| compound | case | method | remark | result |
|---|---|---|---|---|
| the reaction cyclo[CH2CH2CH2CH2CH2CH]* → cyclo[CH2CH2CH2CH2CHCH]* + H* on Si/Ti-terminated Ti5Si3(0001) | - | harmonic transition-state theory on optB88-vdW//rev-vdW-DF2 | the same calculation in rev-vdW-DF2 missed its lab check on barriers; the program warned about an electronic state | log10 of the forward rate constant in s⁻¹ at 200 °C 4.5; log10 of the forward rate constant in s⁻¹ at 300 °C 6.0; log10 of the forward rate constant in s⁻¹ at 400 °C 7.1; log₁₀(k_−1/s⁻¹), reverse step, per site with θ = 1 for each reacting adsorbate, T = 300 °C -0.8 |
| OH/H-terminated Si0.5Ge0.5(100) (OH on Si and H on Ge in each dimer, alternating sides of the row) | etch step (*GeH)(*Si)2Si(OH) + H2O(g) + H2O(g) → (*Si)2Si(OH)2 + *GeH2 + H2O(g) (H2O breaking the Si-Ge dimer bond, with a second H2O as the proton's relay), initial coordination shell of Si: O at 1.66 Å, two Si at 2.35 and 2.36 Å, Ge at 2.47 Å, rupture of the 2.47 Å bond, supercell area 1.22 nm² | transition-state theory on r²SCAN+rVV10 | this method missed its lab check on barriers; one random arrangement of the alloy | log10 k (k in s⁻¹, reaction from the adsorbed state, 25 °C) -6.5; log10 k (k in s⁻¹, reaction from the adsorbed state, 250 °C) 1.0; log10 k (k in s⁻¹, reaction from the adsorbed state, 600 °C) 4.8 |
| amorphous In-Ga-Zn oxide (In:Ga:Zn = 1:1:4) | Zn atom (with a share of the trapped electrons; neighbours O at 1.86 and 2.01 Å; H at 2.00 Å; nearest metal In at 2.57 Å; 2.0 Å from the defect) at an O vacancy holding one H (charge -1; as H on metal; the missing O was bonded to 1 In and 3 Zn; nearest metals Zn at 1.7 Å, Zn at 1.9 Å, Zn at 2.0 Å, In at 2.4 Å and Zn at 3.6 Å) | HSE06 ΔSCF on r²SCAN geometries | not checked against measurements; a learned potential made the glass; it may ionize in a larger cell; metals trap two of the electrons, and in HSE06 such forms are almost never as stable as charge +1; includes a lasting rearrangement of the glass; without the cell's charged background, about 0.2 eV higher per unit of positive charge | zinc 2p core-level binding energy minus its mean value in the film without defects 0.16 eV |
| slab of Al0.25Ga0.75N with Si3N4-covered polar faces | Si atom (bonded to 2 N at 1.79 to 1.82 Å, 1 Si at 2.33 Å and 1 Ga at 2.40 Å; 1.1 Å from the defect's centre; 1.6 Å into the amorphous Si3N4 from the interface at the metal face (0001) of Al0.25Ga0.75N) at an N vacancy (charge -1; 1.2 Å into the amorphous Si3N4 from the interface at the metal face (0001) of Al0.25Ga0.75N) in a stack | PBEsol ΔSCF on HSE06 geometries | atoms' shifts narrowly missed their lab check; one small model of the interface; the frozen core made Si's shifts 12% too large in test molecules | ΔBE(Si 2p) vs. the interior mean of defect-free amorphous Si3N4 -1.93 eV; silicon 2p chemical shift excluding final-state screening, referred to the average photoemission line inside the amorphous Si3N4 film without the defect -1.28 eV; screening contribution to the Si 2p binding-energy shift with respect to the average inside the a-Si3N4 without the defect -0.65 eV |
| amorphous In-Ga oxide (In:Ga = 2:1) | O atom (bonded to 3 In; 2.88 Å from the defect) at an O vacancy holding one H (charge -1; as H on metal; the missing O was bonded to 2 In and 1 Ga; nearest metals Ga at 1.8 Å, In at 2.0 Å, In at 2.4 Å, In at 3.4 Å and In at 3.5 Å) | r²SCAN | such values missed their lab check; a learned potential made the glass; it may ionize in a larger cell; metals trap two of the electrons, and in HSE06 such forms are almost never as stable as charge +1; includes a lasting rearrangement of the glass | ¹⁷O quadrupolar coupling constant C_Q 4.89 MHz; electric field gradient asymmetry parameter 0.24 |
| added iridium atom in borosilicate glass with B:Si = 4:15 | q = +1, EF = Eg/2 above the VBM, average of the lowest-energy sites of all cells | DD-PBE0 on r²SCAN geometries | not checked against measurements; the glass is a bond-switching model | solution energy relative to a free Ir atom -1.15 eV |
| hafnon (HfSiO4) | Al replacing Si complexed with a Si-on-Hf antisite, lowest-energy structure taken separately for each charge | DD-r²SCAN | the pair may not be bound; not checked against measurements | lowest principal value of the force dipole tensor at defect charge q = -3, Fermi level at the top of the valence band (positive when it dilates the crystal) 20.7 eV; elastic dipole tensor, middle principal component, q = -3, EF at VBM, positive if the defect expands the lattice 25.3 eV; largest principal value of the elastic dipole tensor in charge state -3 with the Fermi level at the VBM (positive for lattice expansion) 35.7 eV |
| a-Ni54Al36C10 | generated by melt quenching | r²SCAN on PBEsol geometries | some light atoms bonded to each other; not fully relaxed; a learned potential made the glass | density of states at the Fermi energy N(EF) 0.39 states/(eV atom) |